loss of one H atom from adsorbed RuO(C$_{2}$H$_{5}$)F$_{3}$ to the Ru(0001) surface, leaving RuO(C$_{2}$H$_{4}$)F$_{3}$* and H* / harmonic transition-state theory on r2SCAN+rVV10//rev-vdW-DF2 (remark: the same calculation in rev-vdW-DF2 missed its lab check on barriers) / log10 of the forward rate coefficient in s⁻¹ at 200 °C 5.4 / log10 of the forward rate coefficient in s⁻¹ at 300 °C 6.6 / log10 of the forward rate coefficient in s⁻¹ at 400 °C 7.5 / 300 °C reverse rate constant per site at unit coverages, log10(k/s⁻¹) 3.7
loss of one H atom from adsorbed CH$_{2}$CHCHCH$_{2}$ to the Mo(110) surface, leaving CH$_{2}$CHCCH$_{2}$* and H* / harmonic transition-state theory on r2SCAN+rVV10//rev-vdW-DF2 (remark: the same calculation in rev-vdW-DF2 missed its lab check on barriers) / log10 of the forward rate coefficient in s⁻¹ at 200 °C 10.4 / log10 of the forward rate coefficient in s⁻¹ at 300 °C 10.9 / log10 of the forward rate coefficient in s⁻¹ at 400 °C 11.3 / 300 °C reverse rate constant per site at unit coverages, log10(k/s⁻¹) 4.6 / log10 of the reactive sticking coefficient at 300 °C 0.0